bare Ag(111), ordered monolayer of the thiol C10H5F17S (R-SH → RS* + ½ H2, R = 1H,1H,2H,2H-perfluorodecyl), 2.32 molecules per nm², 1 per cell by r2SCAN+rVV10 on rev-vdW-DF2 geometries (remark: not checked against measurements; without the metal adatoms that real thiolates bind) => reaction energy per molecule (from the uncoated surface and the gas, negative if favourable) -1.72 eV
bare Au(111) substrate, ordered monolayer of the thiol C18H38S (R-SH → RS* + ½ H2, R = octadecyl), 4.58 molecules per nm², 1 per cell by BEEF-vdW on rev-vdW-DF2 geometries (remark: not checked against measurements; without the metal adatoms that real thiolates bind; without the herringbone reconstruction) => reaction energy per molecule (from the uncoated surface and the gas, negative if favourable) -1.28 eV
pristine (111) face of Cu2O, ordered monolayer of the alcohol C10H5F17O (R-OH → RO* + H*, R = 1H,1H,2H,2H-perfluorodecyl, H* on a surface anion), 3.23 molecules per nm², 1 per cell by BEEF-vdW on rev-vdW-DF2 geometries (remark: not checked against measurements; a non-stoichiometric surface may be more stable; protons moved, so the layer isn't quite the equation's product; includes a rearrangement of the surface) => reaction energy per molecule (from the uncoated surface and the gas, negative if favourable) -1.86 eV
bare Mo(110) substrate, ordered monolayer of the phosphonic acid C6H6F9O3P (R-PO(OH)2 → RPO3H* + ½ H2, R = 1H,1H,2H,2H-perfluorohexyl), 3.58 molecules per nm², 1 per cell by r2SCAN+rVV10 on rev-vdW-DF2 geometries (remark: not checked against measurements) => reaction energy per molecule (from the uncoated surface and the gas, negative if favourable) -3.36 eV, work function of the uncoated surface 4.76 eV
bare Ta(110) substrate, ordered monolayer of the thiol C2H6S (R-SH → RS* + ½ H2, R = ethyl), 3.72 molecules per nm², 2 per cell by optB88-vdW on rev-vdW-DF2 geometries (remark: not checked against measurements) => reaction energy per molecule (from the uncoated surface and the gas, negative if favourable) -2.92 eV
pristine (0001) face of the α polymorph of Al2O3, ordered monolayer of the thiol C11H22S (R-SH → RS* + H*, R = undec-10-enyl, H* on a surface anion), 5.11 molecules per nm², 1 per cell by optB88-vdW on rev-vdW-DF2 geometries (remark: not checked against measurements) => reaction energy per molecule (from the uncoated surface and the gas, negative if favourable) -2.65 eV
bare Cu(100), ordered monolayer of the amine C8H19N (R-NH2 → RNH2*, R = octyl), 3.94 molecules per nm², 1 per cell by BEEF-vdW on rev-vdW-DF2 geometries (remark: not checked against measurements) => reaction energy per molecule (from the uncoated surface and the gas, negative if favourable) -0.83 eV, work function of the uncoated surface 4.73 eV
pristine (100) face of TiN, ordered monolayer of the carboxylic acid C11H5F17O2 (R-COOH → RCOO* + ½ H2, R = 1H,1H,2H,2H-perfluorodecyl), 2.8 molecules per nm², 1 per cell by BEEF-vdW on rev-vdW-DF2 geometries (remark: not checked against measurements) => reaction energy per molecule (from the uncoated surface and the gas, negative if favourable) -2.87 eV, work function of the uncoated surface 3.15 eV